Calculated properties

formula; symmetry; system; functional; mean radial displacement of the defect's first coordination shell (positive outward) [Å]; largest host-atom relaxation distance [Å]
Al₄HfZrC₅; R3m, #160; neutral hafnium on the aluminum site (Hf_{Al}) (site 2 of 4), 33-atom cell; DFT-PBE; 0.092; 0.142
Rb₂Sn₂O₃; R3̄m, #166; neutral oxygen vacancy defect (Vac_{O}), 28-atom cell; DFT-PBE; -0.251; 0.252
W₃MoSe₄Te₄; P3m1, #156; neutral tungsten on the tellurium site (W_{Te}) (site 1 of 4), 36-atom cell; rev-vdW-DF2; -0.190; 0.191
SnSi₂CGe₂; Imm2, #44; neutral germanium on the tin site (Ge_{Sn}), 30-atom cell; DFT-PBE; -0.149; 0.156
SnGeSi₂O₈; Cmm2, #35; neutral silicon vacancy defect (Vac_{Si}) (site 1 of 2), 24-atom cell; DFT-r2SCAN; 0.132; 0.165
TaMoSe4; P-6m2; neutral Se vacancy (next to 3 Mo), 24-atom cell; rev-vdW-DF2; -0.026; 0.039
FePd; P6₃/mmc, #194; neutral palladium vacancy defect (Vac_{Pd}), 36-atom cell; DFT-PBEsol; -0.044; 0.046
Ti₂SO; Imm2, #44; neutral oxygen vacancy defect (Vac_{O}), 32-atom cell; DFT-PBEsol; 0.078; 0.117
Ga₃PAs₂; P3m1, #156; neutral phosphorus vacancy defect (Vac_{P}) (site 1 of 2), 36-atom cell; DFT (LDA); -0.305; 0.767
Rb₃K₃Au₂O₂; P4̄m2, #115; neutral potassium vacancy defect (Vac_{K}) (site 1 of 2), 30-atom cell; DFT-PBE; 0.308; 0.592
Y₂TaNbO₈; C2, #5; neutral niobium on the yttrium site (Nb_{Y}) (site 1 of 2), 24-atom cell; DFT-PBEsol; -0.099; 0.136
Sn3GeSi8; Cm; neutral Ge-on-Sn antisite (site 2 of 3), 36-atom cell; DFT-PBEsol; -0.135; 0.153